Task: estimate the HSE06 on r2SCAN geometries result for a Ga atom (with a share of the trapped electrons; neighbours O at 1.92, 1.95 and 2.20 Å; nearest metal Ga at 2.81 Å; 1.52 Å from the defect) at an O vacancy holding one H (charge -1; as H on metal; the missing O was bonded to 1 In and 3 Ga; nearest metals Ga at 1.5 Å, Ga at 2.1 Å, Ga at 2.1 Å, In at 2.3 Å and In at 3.5 Å) in non-crystalline In-Ga oxide of metal composition In:Ga = 1:5 (remark: such values missed their lab check; a learned potential made the glass; metals trap two of the electrons, and in HSE06 such forms are almost never as stable as charge +1; the sign means little, as η is near 1).
Answer: ⁷¹Ga QCC (C_Q) -20.7 MHz and electric field gradient asymmetry parameter 0.96

Q: What does LDA give for polar orthorhombic HfO₂ (space group 29) with cation-site Lu at 6.25% and compensating O vacancies on 1.56% of the O sublattice ((001) thin film under 0% epitaxial strain, equal biaxial, one Hf₃₀Lu₂O₆₃ SQS supercell, single-domain, Cartesian 1 along the longest lattice vector of the polar cell, 3 along +P with fluorite as the zero of polarization) (remark: not checked against measurements)?
A: The C11 is 412 GPa, the C22 is 403 GPa, the C33 is 396 GPa, the C23 is 139 GPa, the C13 is 135 GPa and the C12 is 169 GPa.

Q: What does LAK on r2SCAN geometries give for an In atom (with a share of the trapped electrons; neighbours O at 2.10, 2.24 and 2.25 Å; nearest metal Zn at 3.02 Å; 3.65 Å from the defect) at interstitial H (charge -1; as a hydroxyl; nearest metals Zn at 2.2 Å, Zn at 2.3 Å, In at 2.5 Å, In at 2.6 Å and In at 2.7 Å) in amorphous InGaZnO4 (cooled at 270 K/ps) (remark: such values missed their lab check, which had only other elements; a learned potential made the glass; metals trap two of the electrons, and in HSE06 such forms are almost never as stable as charge +1; includes a lasting rearrangement of the glass)?
A: The quadrupole coupling constant C_Q of ¹¹⁵In is -368 MHz and the electric field gradient asymmetry parameter is 0.13.

Task: estimate the PW6B95-D3(BJ)//ωB97X-D3(BJ) result for the gas-phase reaction Al(CH3CH(CH3)O)(CH3)2 + SiF(OSiH3)3 → Al(CH3)2F + Si(OSiH3)3(OCH(CH3)2) (second reactant: a molecular model of a fluoride; surface modeled: silica) (remark: not checked against measurements; the pair has a much lower bound form, so the molecule may stay on the site instead).
Answer: enthalpy change of the reaction at 298 K -21.2 kJ/mol

Q: What does rev-vdW-DF2 give for an adlayer of CN on Al-terminated γ-TiAl(110) (1.37 nm² cell) (remark: not checked against measurements; the surface itself rearranges; at best metastable in rev-vdW-DF2; lies above a mixture of thinner and denser layers in rev-vdW-DF2; may be far too high, as forms that rebuild the surface were set aside)?
A: The ΔEf per adsorbate at θ = 10.2 nm⁻² (ref. CH₄(g), NH₃(g), H₂(g)) is 1.50 eV and the ΔEf per adsorbate at θ = 13.9 nm⁻² (ref. CH₄(g), NH₃(g), H₂(g)) is 1.62 eV.

Q: What does harmonic transition-state theory on optB88-vdW//rev-vdW-DF2 give for RhCl(PF₃)₂* → RhCl(PF₃)* + PF₃* on Rh(111) precovered with 5.1 H atoms/nm² (lateral cell area: 1.57 nm²) (remark: the same calculation in rev-vdW-DF2 missed its lab check on clean surfaces' barriers; it may split as it lands; may be too fast, as any rise to the separated fragments isn't counted)?
A: The log10 k_fwd (s⁻¹) at 200 °C is 9.9, the log10 k_fwd (s⁻¹) at 300 °C is 10.5 and the log10 k_fwd (s⁻¹) at 400 °C is 10.8.

Task: estimate the ωB97M-V//ωB97X-D3(BJ) result for the gas-phase dissociation P(vinyl)3⁺ → P(vinyl)2 + C2H3⁺ (remark: not checked against measurements).
Answer: E_diss at 0 K 4.02 eV

Q: What does r2SCAN+rVV10 give for the reaction [C2H3O2]* + Hf(MeCp)2Me(OMe) → Me* + [C2H3O2]Hf(MeCp)2(OMe)* (Hf(MeCp)2Me(OMe) = methoxo(methyl)bis(methylcyclopentadienyl)hafnium) at a full inhibitor layer of acetic acid (bound by AcOH → C2H3O2* + ½ H2; 7.6 per nm²) on bare Ru(0001) (1.57 nm² cell) (remark: not checked against measurements; from a constrained structure, not a true saddle)?
A: The transition-state level, with the zero of energy at the separated reactants is 3.79 eV and the activation barrier from the adsorbed state is 4.40 eV.

Task: estimate the TASK result for O-vacancy defect near the interface of an amorphous Al₂O₃ film on amorphous SiO₂ (site in the amorphous Al₂O₃ film, 2.6 Å off interface 1, CN = 3 (Al)) (remark: one site in one model; a metastable level in HSE06; the glass itself may hold the carrier; the same calculation in HSE06 missed its lab check).
Answer: thermodynamic transition level ε(0/-1) relative to the valence band maximum of amorphous Al₂O₃ 5.39 eV

Task: estimate the transition-state theory on r2SCAN+rVV10 result for (cyclopentadienyl)indium adsorbed on a full inhibitor layer of (dimethylamino)trimethylsilane (bound by SiMe3(NMe2) + H* → SiC3H9* + C2H7N; 2.8 per nm²) on amorphous SiO2 with 4.1 OH per nm² (1.45 nm² cell) (remark: not checked against measurements; one patch of a glass that a learned potential made; the slab has a lower form; with estimated vibrations).
Answer: molecular desorption activation energy from the local Arrhenius slope at 250 °C 0.32 eV, log10 of the attempt frequency for molecular desorption in s⁻¹ at 250 °C 16.1, common logarithm of k_des in s⁻¹ for the molecularly adsorbed species leaving intact at 150 °C 12.2 and common logarithm of k_des in s⁻¹ for the molecularly adsorbed species leaving intact at 250 °C 13.0

Task: estimate the r2SCAN on r2SCAN+rVV10 geometries result for reacted HI (split into I (on Co and Si) and H (on Co)) on clean CoSi₂(111) with the surface stacking sequence Si/Co/Si (adsorbed at a surface density of 0.91 × 10¹⁴ per cm²) (remark: other products may be lower).
Answer: post-adsorption work function φ 5.06 eV

Task: estimate the HSE06 result for In-substituted wurtzite AlN (41.7% cation-site substitution) (σ = 0, single SQS configuration, Al₂₈In₂₀N₄₈).
Answer: longitudinal acoustic velocity along c (open circuit) 8.05 km s⁻¹